Computed values

F6Fr2RbZn (space group Fm-3m, no. 225) was studied in DFT-r2SCAN, where its average on-site plus induced spin moment μs per Zn equals 1 μ_B.